{"compound": "Hf4AuGeN2", "space_group": "P-6m2", "method": "r2SCAN", "electronic DOS in a window of about ±0.2 eV centered on the Fermi energy [states/eV per atom]": 0.337}
{"compound": "Ta2NbCN2", "space_group": "P3m1", "system": "oxygen atom occupying a nitrogen lattice site (O_{N}) (next to 6 Ta), 1 out of 8", "method": "PBEsol+DMFT", "largest paramagnetic-state d-shell local moment at long times [μB]": 0.079, "max. instantaneous d moment [μB]": 1.623}
{"compound": "Ir7Al", "space_group": "Fm-3m", "system": "neutral Ir vacancy (next to 12 Ir), 32-atom cell", "method": "optPBE-vdW", "electronic DOS in a window of about ±0.4 eV centered on the Fermi energy [states/eV per atom]": 0.845}
{"compound": "A15 triniobium germanide", "system": "nickel atom occupying a niobium lattice site (Ni_{Nb}), 1 out of 24", "method": "SOGGA", "electronic DOS in a window of about ±0.4 eV centered on the Fermi energy [states/eV per atom]": 0.902}